Computed values

clean Mo(110), band of the skeletal bend at N bonded to two C and two Mo (the higher in wavenumber of 2 such; one mode per cell) at the reacting site after the step NMe2* → MeN=CH2* + H* (earlier: NMe2 is adsorbed alone), A_cell = 1.1 nm² by rev-vdW-DF2 (remark: not checked against measurements; the product may have lower forms) => integrated IR absorption intensity per cell, polarised along the surface normal 0.0 km/mol
Ru(0001) surface with a (2×2) overlayer of O in hcp hollows at 0.25 ML coverage, band of the bend of CH bonded to two C and Pt (mixed with the C-C stretch of CH bonded to two C and Pt; the 5th highest in wavenumber of 7 such; one mode per cell) at the reacting site after the step Pt(MeCp)Me3 → Pt(MeCp)Me2* + Me*, A_cell = 1.0 nm² by r²SCAN+rVV10 (remark: not checked against measurements; the product may have lower forms) => integrated IR absorption intensity per cell, polarised along the surface normal 0.0 km/mol